[rev-vdW-DF2] reaction Hf(cyclo[C(CH2)CHCHCHCH])(MeCp)* → Hf(MeCp)* + cyclo[C(CH2)CHCHCHCH]* on Si-terminated HfSi(210) (axes b < c < a): length of the breaking Hf-C bond in the transition state = 3.75 Å, rigid-slab imaginary frequency at the first-order saddle point, given as a positive number = 41 1/cm, transition-state net Bader charge of the adsorbate = -0.41 e, zero-point energy correction to the forward activation energy = -0.02 eV